DFT results

Task: estimate the r2SCAN+rVV10//rev-vdW-DF2 result for cyclo[C(CH₂CH₃)(O)CCHCHCHCH]_ad + O_ad → cyclo[C(CH₂CH₃)(O)CCCHCHCH]_ad + OH_ad on the (321) surface of Mo (remark: not checked against measurements).
Answer: surface reaction energy ΔE, each adsorbate in its own cell 0.04 eV

Task: estimate the optB88-vdW//r2SCAN+rVV10 result for the reaction Ru(EtCp)(NC4H4) → C11H12NRu* + H* (by C-H scission; Ru(EtCp)(NC4H4) = (ethylcyclopentadienyl)(pyrrolyl)ruthenium) at a full inhibitor layer of bis(dimethylamino)dimethylsilane (bound by SiMe2(NMe2)2 → SiC6H17N2* + ½ H2; 1.9 per nm²) on bare Ru(0001) (1.57 nm² cell) (remark: not checked against measurements).
Answer: adsorbed-product state energy with respect to the isolated reactants 0.32 eV

Task: estimate the RPBE//rev-vdW-DF2 result for the reaction RuI* → Ru* + I* on Ru/Si-terminated CsCl-type RuSi(110) (remark: this method puts whole depositions too far uphill).
Answer: surface reaction energy ΔE, each adsorbate in its own cell 0.33 eV

Q: What does rev-vdW-DF2 give for CHC(C)O(a) → CCO(a) + CH(a) on the iridium (211) surface (remark: not checked against measurements)?
A: The surface reaction energy ΔE, each adsorbate in its own cell is -0.02 eV.

Q: What does ωB97M-V//r2SCAN+rVV10 give for the reaction O-H* + Al(iBu)3 → O-Al(iBu)2* + isobutane (Al(iBu)3 = triisobutylaluminium) on methylated a-SiO₂ (SiOCH model) with 2.8 Si-CH₃ and 1.4 OH per nm² (1.45 nm² cell) (remark: not checked against measurements; one patch of a glass that a learned potential made; the slab may have a lower form)?
A: The adsorbed-product state energy with respect to the isolated reactants is -2.85 eV, the ΔE_rxn (separated reactants → separated products) is -2.42 eV and the E_des of the gaseous product is 0.43 eV.

Q: What does optB88-vdW//rev-vdW-DF2 give for the reaction chain-C6* → 2 CCC* on Al/Co-terminated CoAl(110) (chain-C6: a chain of bare carbon atoms) (remark: not checked against measurements; the program warned about an electronic state)?
A: The surface reaction energy ΔE, each adsorbate in its own cell is 0.19 eV.

Task: estimate the rev-vdW-DF2 result for the reaction Rh(MeCp)(chd)* + O* → Rh(MeCp)* + cyclo[CH(O)CHCH2CH2CHCH]* on Rh(211) (chd: 1,3-cyclohexadiene) (remark: this method puts whole depositions too far uphill).
Answer: surface reaction energy ΔE, each adsorbate in its own cell -0.75 eV

Q: What does RPBE//rev-vdW-DF2 give for H₂O_ad + O_ad → 2 OH_ad on the mixed Al–Ni termination of NiAl(110) (remark: not checked against measurements)?
A: The surface reaction energy ΔE, each adsorbate in its own cell is 0.04 eV.

Task: estimate the optB88-vdW//r2SCAN+rVV10 result for the reaction MoCl5 → MoCl4* + Cl* at a full inhibitor layer of benzotriazole (bound by benzotriazole → C6H5N3*; 2.0 per nm²) on clean W(110) surface (1.48 nm² cell) (remark: not checked against measurements; the inhibitors move aside, over an unknown barrier).
Answer: adsorbed-product state energy with respect to the isolated reactants -5.05 eV